First-principles data

The 21 Ga atoms in In-Ga-Zn oxide (amorphous, 1:3:6 metal atomic ratio) (defect-free, quenched sample 4) was studied in HSE06 on r2SCAN geometries (remark: such values missed their lab check; a learned potential made the glass), where its absolute gallium-71 quadrupolar coupling C_Q averaged over all gallium atoms equals 15.8 MHz, its mean absolute ⁷¹Ga quadrupolar coupling constant C_Q over the 16 sites coordinated by 4 O atoms equals 16.2 MHz and its mean absolute ⁷¹Ga quadrupolar coupling constant C_Q over the 5 sites coordinated by 5 O atoms equals 14.3 MHz.
interstitial F at the (131) twin boundary in C54 TiSi2 (one solute atom per 0.73 nm², with a the shortest axis and c the longest) was studied in r²SCAN (remark: not checked against measurements), where its Δ(2γ_int) per solute atom in the Rice-Wang model, solute at its most stable site on either fracture surface (negative = embrittling) equals -3.62 eV, its change in work of separation per unit area (solute at its most stable site on either fracture surface) equals -0.79 J m-2 and its segregation energy at the free surface for the solute in its preferred site on either fracture surface, zero at an interstitial site in bulk TiSi2 (negative = segregates) equals -4.63 eV.